First-principles data

DFT-r2SCAN run on FePdPt6 in P4/mmm finished: magnetic moment at the Fe site = 3.53 Bohr magnetons, magnetic moment at the Pd site = 0.16 Bohr magnetons